Calculated properties

1. Fe₅Ga₃O₁₂ (P1, triclinic): PBE volume 10 Å³/atom